First-principles data

crystal; space group; theory; volume per atom [Å^3/atom]
PtGe2O6; P42/mnm; r2SCAN; 9.8
Bi3Sb3F22; P1; HSEsol; 17.0
Ni2Pd3Te5Se5; Cm; r2SCAN+rVV10; 21.5
Ba9MnSn9Ge8; R3m; r2SCAN; 32.1
ordered Mg0.5Cd0.5Se; I-42d; r2SCAN+rVV10; 27.2
V2CN; R-3m; r2SCAN; 8.9
TbSiSe3; R-3; r2SCAN; 28.2
Zn2Ga4Cr3Te12; C2/m; r2SCAN+rVV10; 29.1